Calculated properties

- cubic HfMnCuRh (F-43m, cubic): DFT (PBEsol) largest local spin magnetic moment μ_spin 3.694 μB
- CsNa2CeCl6 (R3): PBE0 largest local spin magnetic moment μ_spin 0.981 μB
- trigonal MgMn3Se3Te (P3m1, trigonal): hybrid DFT (HSE06) (remark: not the ground state) largest local spin magnetic moment μ_spin 4.636 μB
- tetragonal Rb2NiBr5 (I4mm, tetragonal): DFT (LDA) largest local spin magnetic moment μ_spin 0.602 μB